Computed values

Formula  Space group  Case  Method  Remark  Surface energy [J m-2]  experiment
trigonal CsRb3IrCuC4  P3m1  (11-20) face, 10.9 Å thick film  PBEsol  -  0.30  -
TiO2(B)  C2/m  (100) surface, 11.6 Å film  PBEsol  doubtful: the cell's symmetry or starting geometry may have kept it from a lower structure  1.54  TiO2 (rutile, P42/mnm): mean surface energy = 2.2 J/m² (anhydrous surface)
rhombohedral AgCu  R-3m  (11-20) face, 5.5 Å thick film  WC  doubtful: it includes the strain energy of another functional's geometry  1.52  -
AuAg  P-6m2  (11-20) surface, 7.2 Å film  PBE  doubtful: it includes the strain energy of another functional's geometry  0.98  -
orthorhombic ordered Hf0.5Ti0.5O2  P21212  (010) face, 7.6 Å thick film  PBE  doubtful: it includes the strain energy of another functional's geometry  1.22  -
pyrite-type palladium diarsenide  -  (001) face, 12.0 Å thick film  MACE-MPA-0 (machine-learned potential)  -  0.66  -
monoclinic WMo6  C2/m  (110) face, 8.7 Å thick film  PET-MAD-S 1.6 (machine-learned potential)  -  3.21  -
stishovite (silica)  P42/mnm  (110) face, 12.0 Å thick film  RPBE  doubtful: it includes the strain energy of another functional's geometry  0.79  SiO2 (amorphous): mean surface energy = 0.259 J/m² (296 K, surface in air, HF solution calorimetry)